* γ-TiAl in P4/mmm, Na substituting for Ti, 1 in 16: optB88-vdW (remark: doubtful: it includes the strain energy of another functional's geometry) substitution energy E_sub 1.97 eV
* La2Sc3 in R-3m, Zr_Sc (next to 3 La and 9 Sc), 1 in every 21 substituted: HSE06 (remark: doubtful: it includes the strain energy of another functional's geometry) substitution energy E_sub 0.15 eV
* ordered ZrIn0.5Al0.5 in I-4m2, Ti_Zr (site 1 of 2), 1 in every 18 substituted: PBEsol substitution energy E_sub 0.28 eV
* Mg3Nb6O11 in P-3m1, Sc_Mg (4-fold site), 1 in every 6 substituted: MS-B86bl (remark: doubtful: it includes the strain energy of another functional's geometry) substitution energy E_sub -0.76 eV
* ordered RhGa0.25Al0.75 in P4/mmm, Au_Rh, 1 in every 16 substituted: LDA (remark: doubtful: it includes the strain energy of another functional's geometry) substitution energy E_sub 2.18 eV
* BaAg2SnS2Se2 in C2, Te_Se, 1 in every 8 substituted: r2SCAN substitution energy E_sub 0.61 eV
* PdCuZn2 in P4/mmm, In_Pd, 1 in every 8 substituted: PET-OMAD-S (machine-learned potential) substitution energy E_sub 1.82 eV
* Ba2AuGa3Al4 in P-4m2, Sr_Ba, 1 in every 8 substituted: PBEsol substitution energy E_sub 0.04 eV
* Sc5Ge3 in P6_3/mcm, Ti_Sc (8-fold site), 1 in every 20 substituted: PBEsol substitution energy E_sub 0.41 eV
* Nb2Mn3Rh in P6_3/mmc, Cu_Rh, 1 in every 6 substituted: GAM (remark: doubtful: it includes the strain energy of another functional's geometry) substitution energy E_sub 0.93 eV
* La3NOS2 in C2/m, Br_S (6-fold site), 1 in every 8 substituted: r2SCAN substitution energy E_sub 1.04 eV
* Ti4IrCo in P4/mmm, Hf_Ti (next to 4 Co, 1 Ir and 9 Ti), 1 in every 16 substituted: PBEsol substitution energy E_sub 0.26 eV
* Sr2TiAlO6 in Fm-3m, Y_Sr, 1 in every 8 substituted: r2SCAN+SOC (remark: doubtful: it includes the strain energy of another functional's geometry) substitution energy E_sub -3.11 eV
* lanthanum niobate (LaNbO4) in I4_1/a, Al_Nb, 1 in every 8 substituted: PBEsol substitution energy E_sub 5.31 eV
* HfMoSi in P31m, Nb_Mo, 1 in every 9 substituted: PET-OMAD-S (machine-learned potential) substitution energy E_sub 0.16 eV
* La2Pd2Cu in C2/m, Ag_Cu, 1 in every 6 substituted: TM (remark: doubtful: it includes the strain energy of another functional's geometry) substitution energy E_sub -0.20 eV
* BaCe2ZnS5 in I4/mcm, Se substituting for S (4-fold site), 1 in 20: MACE-MPA-0 (machine-learned potential) substitution energy E_sub 0.26 eV
* Zr2InN in P63/mmc, P substituting for N, 1 in 8: PET-OMat-S (machine-learned potential) substitution energy E_sub 1.66 eV
* tetragonal lanthanum vanadate, Zn_V, 1 in every 6 substituted: WC (remark: doubtful: it includes the strain energy of another functional's geometry) substitution energy E_sub 11.03 eV
* CsAgCl3 in I4/mmm, Rb_Cs, 1 in every 6 substituted: vdW-DF2 substitution energy E_sub 0.24 eV
* Ag5Sn in R32, Mg_Ag (next to 10 Ag and 2 Sn), 1 in every 20 substituted: N12 (remark: doubtful: it includes the strain energy of another functional's geometry) substitution energy E_sub -0.40 eV
* auricupride (AuCu3), As_Cu, 1 in every 24 substituted: vdW-DF3-opt2 (remark: doubtful: it includes the strain energy of another functional's geometry) substitution energy E_sub 0.76 eV
* Hf3ZrBi2P2 in P3m1, Sc_Zr, 1 in every 4 substituted: r2SCAN substitution energy E_sub -0.18 eV
* D019 Ti3Sn in P63/mmc, Al substituting for Sn, 1 in 6: PBEsol substitution energy E_sub 0.31 eV
* InGa2AlP4 in Pm, Zn_In, 1 in every 4 substituted: r2SCAN substitution energy E_sub 0.60 eV
* Ca3Mg4Ge4 in C2/m, Al_Ge (6-fold site), 1 in every 12 substituted: optB88-vdW (remark: doubtful: it includes the strain energy of another functional's geometry) substitution energy E_sub 1.16 eV
* Cu2C3S3 in P-1, Pt_S (site 2 of 3), 1 in every 12 substituted: HSE06 substitution energy E_sub 2.07 eV
* Al7P3As4 in P1, Ge_As (site 4 of 4), 1 in every 8 substituted: PET-MAD-S 1.6 (machine-learned potential) substitution energy E_sub 2.15 eV
* Bi8Se3 in C2/m, Te_Se (6-fold site), 1 in every 9 substituted: vdW-DF2 substitution energy E_sub 0.40 eV
* BaAg2SnS3Se in P1, P_Se, 1 in every 4 substituted: PBEsol substitution energy E_sub 1.28 eV
* RuB in P-6m2, Sb substituting for Ru, 1 in 18: optB88-vdW (remark: doubtful: it includes the strain energy of another functional's geometry) substitution energy E_sub 5.00 eV
* YCo2Ga2 in I4/mmm, Lu_Y, 1 in every 5 substituted: r2SCAN substitution energy E_sub 0.22 eV